crystal; symmetry; case; method; density of states within about 0.4 eV of the Fermi level [states/eV per atom]
Mg14NbBi; P-6m2, hexagonal; neutral Mg-site vacancy (V_Mg) (next to 12 Mg), 48 atoms/cell; PBEsol; 0.492